B4AlP3Sb2 in Imm2 was studied in r2SCAN, where its enthalpy of formation equals 0.01 eV per atom. rhombohedral MgZn4Se2Te3 in R3m, no. 160 was studied in PBEsol, where its enthalpy of formation equals -0.55 eV per atom. Within r2SCAN, orthorhombic MgIrRuNiC in Pmmm, no. 47 is found to have an enthalpy of formation of -0.07 eV per atom. Within SevenNet-0 (machine-learned potential), CsScTe2 in P63/mmc is found to have an enthalpy of formation of -1.29 eV per atom. Within LDA, Ca4HgSe5 in R-3m (remark: doubtful: it includes the strain energy of another functional's geometry) is found to have an enthalpy of formation of -1.75 eV per atom. tetragonal Hg2SnSiAs4 in I-42m, no. 121 was studied in PBEsol, where its enthalpy of formation equals 0.03 eV per atom. Mg2Hg2Se3Te in R3m was studied in r2SCAN (remark: doubtful: it includes the strain energy of another functional's geometry), where its enthalpy of formation equals -0.81 eV per atom. Within rVV10, monoclinic Mo4ReS9Te in Cm, no. 8 is found to have an enthalpy of formation of -0.76 eV per atom. cubic TaW2Cu in Fm-3m, no. 225 was studied in PBEsol, where its enthalpy of formation equals 0.44 eV per atom. Within LDA, AgCuF6 in P312 (remark: doubtful: it includes the strain energy of another functional's geometry) is found to have an enthalpy of formation of -1.34 eV per atom. Within r2SCAN, cubic PbZrS3 in Pm-3m, no. 221 is found to have an enthalpy of formation of -1.11 eV per atom. Within vdW-DF3-opt2, Sc4Ag2CuAl in R-3m is found to have an enthalpy of formation of -0.34 eV per atom. Within PET-OMat-S (machine-learned potential), WTa2VC3 in R3m is found to have an enthalpy of formation of -0.43 eV per atom. Within HSE06, Au2CoSn in Fm-3m (remark: not the ground state; doubtful: it includes the strain energy of another functional's geometry) is found to have an enthalpy of formation of 0.05 eV per atom. Within mBEEF, rhombohedral CsNbO3 (cesium niobate) in R3m, no. 160 is found to have an enthalpy of formation of -2.59 eV per atom. Within vdW-DF3-opt1, Li3MgRu4Zn4 in Cm is found to have an enthalpy of formation of 0.04 eV per atom. Within r2SCAN, RuPt2NiAl4 in Cmmm is found to have an enthalpy of formation of -0.90 eV per atom. ZrMoSi2C4 in P3m1 was studied in mBEEF, where its enthalpy of formation equals 0.15 eV per atom. hexagonal BaPb3O4 in P-62c, no. 190 was studied in MACE-MPA-0 (machine-learned potential), where its enthalpy of formation equals -1.63 eV per atom. Within r2SCAN+D3(BJ), trigonal Ti3PtS8 in P-3m1, no. 164 is found to have an enthalpy of formation of -1.30 eV per atom. trigonal MgHgS2 in P3m1, no. 156 was studied in r2SCAN, where its enthalpy of formation equals -0.94 eV per atom. Within r2SCAN+D3(BJ), monoclinic C13H9BrN2O2Te in P21/c, no. 14 is found to have an enthalpy of formation of -0.07 eV per atom. B2 NiGa in Pm-3m, no. 221 was studied in LDA, where its enthalpy of formation equals -0.40 eV per atom. In experiments on it, the formation enthalpy is -91 kJ/mol (B2). Within PBEsol, tetragonal SrCu2GeS4 in I-42m, no. 121 is found to have an enthalpy of formation of -0.79 eV per atom.